First-principles data

a-B48C13N39 (at.%, density 3.109 g/cm³)
functional: r²SCAN+rVV10
remark: a learned potential made the glass
elastic modulus: 522 GPa
average atomic coordination: 3.79
average nearest-neighbor bond length: 1.554 angstrom
formation energy per atom (E_form): -0.568 eV/atom
calculated pressure: 13 GPa

amorphous H35N30Si20B15 at 1.552 g/cm³
functional: r²SCAN+rVV10
remark: a learned potential made the glass
elastic modulus: 44.1 GPa
average nearest-neighbor bond length: 1.627 angstrom
formation energy per atom (E_form): -0.626 eV/atom
calculated pressure: -0.97 GPa

a-B38C24N38 (at.%, density 2.347 g/cm³)
functional: r²SCAN+rVV10
remark: a learned potential made the glass
elastic modulus: 222 GPa
average atomic coordination: 3.12
average nearest-neighbor bond length: 1.472 angstrom
formation energy per atom (E_form): -0.438 eV/atom
calculated pressure: 0.25 GPa

amorphous C at 3.534 g/cm³
functional: r²SCAN+rVV10
remark: a learned potential made the glass
elastic modulus: 1070 GPa
average atomic coordination: 3.97
average nearest-neighbor bond length: 1.522 angstrom
formation energy per atom (E_form): 0.562 eV/atom
calculated pressure: 24 GPa